YSc5 (Cm) | r2SCAN | field gradient Vzz (Y): 1.63 ×10²¹ V/m² | field gradient's asymmetry (Y): 0.17
MoFe4Ir (#216) | r2SCAN | field gradient Vzz (Mo): 0.00 ×10²¹ V/m² | field gradient Vzz (Fe): -5.10 ×10²¹ V/m² | field gradient's asymmetry (Fe): 0.00 | field gradient Vzz (Ir): 0.00 ×10²¹ V/m²
Ba6Pt3Sb (#11) | r2SCAN | field gradient Vzz (Sb): -5.99 ×10²¹ V/m² | field gradient's asymmetry (Sb): 0.47 | quadrupole coupling size (Sb): 78.7 MHz | highest NQR line (Sb): 22.7 MHz
SrCo4In2Ge4 (#121) | r2SCAN | field gradient Vzz (Ge): -18.1 ×10²¹ V/m² | field gradient's asymmetry (Ge): 0.28 | quadrupole coupling size (Ge): 86.0 MHz | highest NQR line (Ge): 14.2 MHz
LaCoCu (#14) | r2SCAN | field gradient Vzz (La): -6.68 ×10²¹ V/m² | field gradient's asymmetry (La): 0.81 | quadrupole coupling size (La): 33.3 MHz | highest NQR line (La): 6.63 MHz | field gradient Vzz (Co): 2.44 ×10²¹ V/m² | field gradient's asymmetry (Co): 0.16
Ba2SrSb2 (#127) | r²SCAN+rVV10 | field gradient Vzz (Ba): -11.3 ×10²¹ V/m² | field gradient's asymmetry (Ba): 0.07 | quadrupole coupling size (Ba): 64.6 MHz | highest NQR line (Ba): 32.3 MHz | field gradient Vzz (Sr): 15.2 ×10²¹ V/m² | field gradient's asymmetry (Sr): 0.00
BaTi(PO4)2 (#12) | r2SCAN | field gradient Vzz (Ba): -8.59 ×10²¹ V/m² | field gradient's asymmetry (Ba): 0.06 | quadrupole coupling size (Ba): 49.0 MHz | highest NQR line (Ba): 24.5 MHz | field gradient Vzz (Ti): -3.92 ×10²¹ V/m² | field gradient's asymmetry (Ti): 0.11
Cs3RbAu4 (#47) | r2SCAN | field gradient Vzz (Rb): 0.74 ×10²¹ V/m² | field gradient's asymmetry (Rb): 0.77 | quadrupole coupling size (Rb): 2.38 MHz | highest NQR line (Rb): 1.30 MHz
AgInMoO5 (#15) | r2SCAN | field gradient Vzz (Ag): -10.3 ×10²¹ V/m² | field gradient's asymmetry (Ag): 0.86 | field gradient Vzz (In): -26.6 ×10²¹ V/m² | field gradient's asymmetry (In): 0.12 | quadrupole coupling size (In): 497 MHz | highest NQR line (In): 82.7 MHz
RbNa2Ge2Br7 (#44) | r²SCAN+rVV10 | field gradient Vzz (Rb): -0.51 ×10²¹ V/m² | field gradient's asymmetry (Rb): 0.34 | quadrupole coupling size (Rb): 1.64 MHz | highest NQR line (Rb): 0.835 MHz | field gradient Vzz (Na): 0.40 ×10²¹ V/m² | field gradient's asymmetry (Na): 0.95
Ti5Pd4Cu (Pmmm) | r2SCAN | field gradient Vzz (Cu): -2.77 ×10²¹ V/m² | field gradient's asymmetry (Cu): 0.35 | quadrupole coupling size (Cu): 14.7 MHz | highest NQR line (Cu): 7.51 MHz
BaPt3Al2 (#191) | r2SCAN | field gradient Vzz (Ba): 7.01 ×10²¹ V/m² | field gradient's asymmetry (Ba): 0.00 | quadrupole coupling size (Ba): 40.0 MHz | highest NQR line (Ba): 20.0 MHz | field gradient Vzz (Al): -2.25 ×10²¹ V/m² | field gradient's asymmetry (Al): 0.00